Computed values

According to DFT (PBE), trigonal LaYSc₂O₆ [P-3m1] (+2% (10-10) biaxial strain) has a volume of 14.8 Å3/atom.
At the MACE-MPA-0 (machine-learned potential) level, tetragonal MnFeNi₆ [P4/mmm] (+0.5% (100) biaxial strain) shows a volume of 11.4 Å3/atom.
According to PET-MAD-S 1.6 (machine-learned potential), rhombohedral In₆GaTe₆Se [R3m] (+1% (0001) biaxial strain) has a volume of 29.3 Å3/atom.
At the MACE-MPA-0 (machine-learned potential) level, tetragonal LiAgSe [P4/nmm] (-2% (001) biaxial strain) shows a volume of 18.1 Å3/atom.